{"compound": "3C-SiC", "system": "complex formed by the Si vacancy and C-site O, 3C polytype, charge 0, spin 1, about C3v symmetry, nucleus: Si with 4 C at 1.88 to 1.89 Å, 4.65 Å from the atom with the most spin, mean of 3 alike", "method": "DD-PBE0 on HSE06 geometries", "remark": "the isotropic part lacks core polarization", "isotropic ²⁹Si hyperfine coupling a [MHz]": -1.45, "axial ²⁹Si hyperfine coupling b (A∥ = a + 2b) [MHz]": -0.35}
{"compound": "diamond cubic Si", "space_group": "Fd-3m", "system": "Au on Si's site next to interstitial C, charge 0, spin 3/2, about Cs symmetry, nucleus: Si with 4 Si at 2.32 to 2.36 Å, 3.31 Å from the atom with the most spin, mean of 2 alike", "method": "DD-PBE0 on HSE06 geometries", "remark": "a state with opposed spins is lower; the ground state is unsure; the isotropic part lacks core polarization", "isotropic ²⁹Si hyperfine coupling a [MHz]": -21.3, "axial ²⁹Si hyperfine coupling b (A∥ = a + 2b) [MHz]": -2.01}